Computed values

## In4N2PSb (P3m1), -1% biaxial strain in the (0001) plane
r²SCAN+D3(BJ)-ATM results
remark: doubtful
E<sub>strain</sub>: 1.600 meV atom⁻¹

## Ta<sub>4</sub>MoW<sub>5</sub> (P4/mmm)
GGA-PBEsol results
average DOS within approximately ±0.2 eV of the Fermi level: 0.512 states/eV per atom
isotropic shear modulus μ (Hill approximation): 103.1 GPa
E<sub>VRH</sub>: 274.5 GPa
elastic tensor component C<sub>11</sub>: 431.9 GPa
elastic tensor component C<sub>12</sub>: 205.2 GPa
elastic tensor component C<sub>13</sub>: 183.5 GPa

## HgCd<sub>4</sub>SSe<sub>4</sub> (R3m)
PET-OMAD-S (machine-learned potential) results
min. optical phonon freq. at Γ (imag. as negative): 19.49 cm⁻¹

## BaBi<sub>2</sub>B<sub>2</sub>O<sub>7</sub> (R32)
GGA-PBEsol results
maximum phonon frequency at Γ (simulation cell): 901.5 cm⁻¹

## Hf2Cd (I4/mmm), on the lattice of Hf2Sb
GGA-PBEsol results
average DOS within approximately ±0.2 eV of the Fermi level: 1.023 states/eV per atom
⟨v<sub>F</sub>⟩: 3.604 10⁵ m/s
Drude plasma energy ħω_p averaged over directions: 4.545 eV
Drude plasma frequency for light polarized in the basal plane: 4.844 eV
unscreened plasma frequency along c: 3.881 eV
⟨ρλ⟩ (orientational average): 11.34 10⁻¹⁶ Ω m²

## CoRh<sub>7</sub> (Fm-3m)
GGA-PBEsol results
remark: not the ground state
mean atomic volume: 13.2 Å^3/atom

## Hf<sub>2</sub>SnGeO<sub>8</sub> (I-4m2)
GGA-PBEsol results
isotropic shear modulus μ (Hill approximation): 65.11 GPa
E<sub>VRH</sub>: 176.4 GPa
maximum phonon frequency at Γ (simulation cell): 862.0 cm⁻¹
E<sub>mix</sub> (ref. HfGeO<sub>4</sub> and HfSnO<sub>4</sub>, both I41/amd): 11.06 meV atom⁻¹
polycrystalline Poisson's ratio ν (Hill average): 0.354
longitudinal sound velocity v<sub>l</sub> (polycrystalline): 6.156 km/s

## FrPtH2 (Cmcm)
r²SCAN results
mean atomic volume: 23.4 Å^3/atom

## In<sub>5</sub>Al<sub>2</sub>As<sub>7</sub> (R3m)
CAM-B3LYP results
computed minimum direct band gap: 3.088 eV

## Hf<sub>3</sub>Te<sub>2</sub> (I4/mmm), ε_[100] = +3%, uniaxial
r²SCAN+D3(BJ) results
mean atomic volume: 24.9 Å^3/atom

## ScMn<sub>2</sub>Si<sub>2</sub> (I4/mmm)
HSE results
average DOS within approximately ±0.2 eV of the Fermi level: 0.242 states/eV per atom
spin polarization around the Fermi energy: -23.73 %
largest single-site spin moment (m<sub>max</sub>): 3.996 Bohr magnetons

## Mn<sub>2</sub>Hg<sub>2</sub>SeTe<sub>3</sub> (P3m1)
r²SCAN results
remark: not the ground state
mass density: 6.241 g/cc
average nearest-neighbor distance: 2.725 angstrom
cell parameter a: 4.510 angstrom
c-axis length: 14.69 angstrom
Mn-site bond length averaged over the 4 nearest neighbours: 2.751 angstrom

## Ta<sub>3</sub>In (P4/mmm)
PET-MAD-S 1.6 (machine-learned potential) results
formation enthalpy: 0.03 eV atom⁻¹

## MgCd<sub>3</sub>S<sub>2</sub>Te<sub>2</sub> (Cm)
r²SCAN results
cell parameter a: 14.43 angstrom
b lattice parameter: 4.373 angstrom
c-axis length: 7.546 angstrom
mass density: 4.837 g/cc
average nearest-neighbor distance: 2.591 angstrom
∠(a, c) of the conventional cell: 101.0 degrees

## ZnSnBi<sub>2</sub> (I-42d)
PET-OMat-S (machine-learned potential) results
min. optical phonon freq. at Γ (imag. as negative): 33.63 cm⁻¹

## Sr<sub>2</sub>Ge<sub>4</sub>Sb<sub>3</sub>As (Cm), constrained to the Sr<sub>2</sub>Sn<sub>4</sub>Sb<sub>3</sub>As lattice
GGA-PBEsol results
remark: doubtful: the gap is so narrow that the bands may be crossed or inverted
computed E<sub>gap</sub>: 0.04 eV